Simulation summary

vanadium monocarbide (No. 225), F interstitial, host C forced off its site and replaced there by F, exposed to 1 bar F₂ gas, compound formation suppressed / PBEsol on rescaled r2SCAN geometries (remark: not checked against measurements; run without spin, though r2SCAN would give the crystal moments) / log10 of the equilibrium concentration of dissolved F in atoms per host atom at 100 °C -6.4 / log10 of the equilibrium concentration of dissolved F in atoms per host atom at 400 °C -5.1 / log10 of the equilibrium concentration of dissolved F in atoms per host atom at 800 °C -4.5
HfC (Fm-3m), interstitial F, F takes a site of C and pushes that atom out, under 1 bar of F2, if no compound forms / RPBE on rescaled r2SCAN geometries (remark: not checked against measurements) / log10 of the equilibrium concentration of dissolved F in atoms per host atom at 100 °C -11.6 / log10 of the equilibrium concentration of dissolved F in atoms per host atom at 400 °C -7.8 / log10 of the equilibrium concentration of dissolved F in atoms per host atom at 800 °C -6.0